{"formula": "Ba₄Ga₄Al", "sg": "P4₂/n", "xc": "r2SCAN", "net magnetization [μB per atom]": 0.00}
{"formula": "SrPt₄Si₁₂", "sg": "Im3̄", "xc": "r2SCAN", "Vzz(Pt) [×10²¹ V/m²]": 7.62, "η of the EFG at Pt": 0.00}